[HSE06] wurtzite AlN in P6₃mc, interstitial N neighboring Zr on the Al site, charge +1, spin 1/2, about C1 symmetry, nucleus: Al with 4 N at 1.85 to 1.87 Å, 2.7 Å from the atom with the most spin: ²⁷Al quadrupolar coupling constant = 8.67 MHz, asymmetry parameter of the electric-field-gradient (EFG) tensor = 0.50, spin density integrated over the atom's Voronoi cell = 0.026 electrons, spin-up minus spin-down s occupation in the atom's PAW sphere = 0.007 electrons, integrated p spin density inside the atomic PAW sphere = 0.015 electrons, integrated d spin density inside the atomic PAW sphere = 0.007 electrons
[r2SCAN on HSE06 geometries] α-Al₂O₃ in R-3c, Ru on the Al site, charge 0, spin 1/2, about C3 symmetry, nucleus: Al with 6 O at 1.85 to 1.99 Å, 3.54 Å from the atom with the most spin, mean of 3 alike: ²⁷Al quadrupolar coupling constant = -3.09 MHz, spin density integrated over the atom's Voronoi cell = 0.002 electrons